Calculated properties

Within harmonic transition-state theory on RPBE//rev-vdW-DF2, ScCl3* dissociation to ScCl2* and Cl* on the Al/Sc-terminated Al3Sc(111) surface with 10.3 preadsorbed Sc atoms per nm² (1.16 nm² cell) (remark: it may split as it lands; may be too fast, as any rise to the separated fragments isn't counted) is found to have a log10 k_fwd (s⁻¹) at 200 °C of 6.2, a log10 k_fwd (s⁻¹) at 300 °C of 7.3 and a log10 k_fwd (s⁻¹) at 400 °C of 8.1.
A surface Si atom (bonded to H and 3 Si; 0.3 Å below the adsorbate-free surface's top heavy atom) beside reacted HI (split into I (on Si) and H (on Si)) on bare Si(100), with buckled dimers (p(2×2)) (coverage 0.85 per nm²) was studied in r2SCAN on r2SCAN+rVV10 geometries (remark: other products may be lower), where its Bader charge on Si in the ground state equals 0.77 e and its final-state partial charge on Si from Bader analysis, including the charge of the core hole equals -0.68 e.
Interstitial Ru in monoclinic HfO2 (P21/c) (in its lowest form at each charge) was studied in r2SCAN meta-GGA (remark: the spin is unsure; not checked against measurements), where its charge-state +2 relaxation volume, Fermi level pinned to the valence band edge equals 9.7 Å^3 and its V_rel (q = +2, EF = CBM) equals 11.4 Å^3.
Within HSE06 ΔSCF on r2SCAN geometries, a Ga atom (neighbours O at 1.89, 1.91, 1.98 and 2.11 Å; H at 1.61 Å; nearest metal In at 2.99 Å; 1.61 Å from the defect) at an O vacancy holding one H (charge -1; as H on metal; the missing O was bonded to 1 Ga and 2 Zn; nearest metals In at 1.6 Å, In at 1.8 Å, Zn at 1.9 Å, Zn at 3.5 Å and In at 3.6 Å) in amorphous mixed oxide of indium, gallium and zinc in the atomic proportions 5:1:3 (remark: not checked against measurements; a learned potential made the glass; it may ionize in a larger cell; metals trap two of the electrons, and in HSE06 such forms are almost never as stable as charge +1; without the cell's charged background, about 0.2 eV higher per unit of positive charge) is found to have a ΔBE(Ga 2p) relative to the Ga mean in the defect-free film of 0.35 eV.
the gas-phase reaction FeCpH(CO)2 → FeH(CO)2 + Cp was studied in a collision-limit estimate on PBE0-D3(BJ) (remark: not checked against measurements; a ground state's spin is unsure), where its log10 of an upper bound on the high-pressure rate constant in s⁻¹ at 200 °C equals -19.9, its log10 of an upper bound on the high-pressure rate constant in s⁻¹ at 300 °C equals -12.4 and its log10 of an upper bound on the high-pressure rate constant in s⁻¹ at 400 °C equals -7.1.
Bi dissolved interstitially in a-SiCN:H with 39% H (charge 0, mean over cells) was studied in r2SCAN meta-GGA (remark: not checked against measurements; the glass is a bond-switching model; charge or spin leaves the guest in some cells; an electronic state is unsure), where its diffusion barrier for 10 Å of travel starting at the global-minimum site equals 2.08 eV.
Within rev-vdW-DF2, the reaction Ir(Cp)* → Ir(cyclo[CCHCHCHCH])* + H* on Ir(111) (remark: this method puts whole depositions too far uphill) is found to have an energy of reaction with all species adsorbed separately of 0.62 eV.
Substitutional Ga on the Al site in α-aluminium oxide (charge 0) was studied in r2SCAN meta-GGA (remark: such values missed their lab check), where its O 1s core-electron binding energy shift ΔCEBE referenced to defect-free bulk (initial-state model, mean of 3 atoms at a distance of 1.9 Å from the defect centre) equals 0.24 eV, its O 1s core-electron binding energy shift ΔCEBE referenced to defect-free bulk (initial-state model, mean of 3 atoms at a distance of 2.1 Å from the defect centre) equals 0.04 eV, its O 1s core-electron binding energy shift ΔCEBE referenced to defect-free bulk (initial-state model, mean of 3 atoms at a distance of 3.2 Å from the defect centre) equals 0.02 eV and its O 1s core-electron binding energy shift ΔCEBE referenced to defect-free bulk (initial-state model, mean of 3 atoms at a distance of 5.0 Å from the defect centre) equals 0.04 eV.
Within r2SCAN+rVV10, tetragonal (P4mm) PbZr0.5Ti0.5O3(001) sandwiched between short-circuited Pt(001) electrodes (17 cation planes thick, ending in (Zr,Ti)O2, ordered alloy, fcc Pt strained to fit the film, abrupt single-domain model, at the interface that the polarization points away from) (remark: not checked against measurements) is found to have a distance between the film's outermost cation plane and the first electrode plane of 2.37 Å, a buckling of the first electrode layer of 0.00 Å, a QTAIM charge per unit area on the closer half of the electrode of 1.36 e/nm², a ⟨q_Bader⟩ of the film's outermost O atoms of -1.13 e and a z(outermost O) − z(outermost cations) in the film (z pointing outward) of 0.29 Å.
Within RPBE ΔSCF on r2SCAN+rVV10 geometries, a C atom (in C8H8O2Ru; bonded to 2 H and 2 C; one of 2 alike) of reacted tricarbonyl(1,3-cyclohexadiene)ruthenium (split into C8H8O2Ru (on Mo and O) and CO (on Mo)) on Mo(110)-(2×1) with 0.5 ML of O in threefold hollow sites (coverage 0.89 per nm²) (remark: its lab check passed, but had no case like this; other products may be lower) is found to have a C 1s core-level binding energy relative to EF (calibrated against one experimental peak) of 284.40 eV.
NO on the Sc/Si-terminated ScSi(010) surface (c < a < b setting) was studied in detailed balance with unit sticking on r2SCAN+rVV10//rev-vdW-DF2 (remark: the same calculation in rev-vdW-DF2 missed its lab check on binding energies), where its log10 of the thermal desorption rate constant k_des in s⁻¹ at 200 °C equals -20.3, its log10 of the thermal desorption rate constant k_des in s⁻¹ at 300 °C equals -13.9 and its log10 of the thermal desorption rate constant k_des in s⁻¹ at 400 °C equals -9.4.
substitutional S at the Al site 2.1 Å below the Al/Ni-terminated NiAl(110) surface was studied in rev-vdW-DF2, where its S height above the topmost atoms of the clean surface equals -1.70 Å, its S displacement from the ideal lattice site equals 0.43 Å, its S–Ni nearest-neighbour distance equals 2.17 Å, its S Bader charge equals -0.68 e and its maximum host-atom displacement equals 0.15 Å.
the reaction Ti(N(CH3)2)(NH)* → Ti(N(CH3)2)N* + H* on N/Ti-terminated TiN(100) was studied in optB88-vdW//rev-vdW-DF2 (remark: this method puts whole depositions too far uphill), where its energy of reaction with all species adsorbed separately equals 0.79 eV.
Within HSE06 hybrid DFT, monoclinic (P21/c) ZrO2 with Gd on 12.5% of the cation sites and Nb on 12.5% of the cation sites (stress-free, one quasi-random Zr24Gd4Nb4O64 cell) is found to have a mean static dielectric constant at fixed strain of 21.2, a smallest principal component of the clamped static dielectric tensor of 17.2, an intermediate principal value of the clamped static dielectric tensor of 21.8 and a largest principal low-frequency dielectric constant, clamped (fixed strain) of 24.5.
ZrReSi (P-62m, no. 189) (r2SCAN structure) was studied in r2SCAN + Boltzmann transport with a constant relaxation time (remark: this method missed its lab check on Hall coefficients for a constant mean free path; so anisotropic that a polycrystal's value can lie far from the mean), where its ordinary RH (B ∥ a, B → 0, 295 K) equals 6.59 ×10⁻¹⁰ m³/C, its ordinary part of the weak-field Hall coefficient at 295 K for H//c (RH < 0 if electron-like) equals 28.6 ×10⁻¹⁰ m³/C and its ordinary RH at 295 K (low-field limit, directional average, negative if electron-like) equals 13.9 ×10⁻¹⁰ m³/C.
the reaction Cu(C2H5)* → Cu* + C2H5* on Al-terminated θ-CuAl2(001) was studied in harmonic transition-state theory on r2SCAN+rVV10//rev-vdW-DF2 (remark: the same calculation in rev-vdW-DF2 missed its lab check on barriers; the surface itself rearranges), where its log10 of the site-normalized backward rate constant in s⁻¹ at unit coverages, 300 °C equals 6.5.